Calculated properties

compound  system  theory  remark  result
solute carbon at the asymmetric (10 6̄ 4̄ 1)/(8 6̄ 2̄ 9̄) interface between two hcp ruthenium grains misoriented by 70°  lowest arrangement found, 7.94 solute atoms per nm²  LAK + Landauer transport  the same calculation in r2SCAN missed its lab check on pure metals' clean boundaries; the solute changed the boundary's structure  impurity-induced excess boundary resistance (resistance × area) 0.114 fΩ m²; area-specific resistance 0.879 fΩ m²; mean probability of electron backscattering into the (10 6̄ 4̄ 1) grain for incidence from that grain 55.5 %; mean probability of electron backscattering into the (8 6̄ 2̄ 9̄) grain for incidence from that grain 60.8 %; Landauer G/A 0.6612 ×10¹⁵ S/m²
Cu solute at the fcc Rh Σ3 (111)[11̄0] STGB (coherent twin)  substituting for Rh, 3.2 solute atoms per nm²  LAK + Landauer transport  the same calculation in r2SCAN missed its lab check on pure metals' clean boundaries; may not be converged  impurity-induced excess boundary resistance (resistance × area) 0.136 fΩ m²; area-specific resistance 0.203 fΩ m²; R̄ 31.3 %; Landauer G/A 1.538 ×10¹⁵ S/m²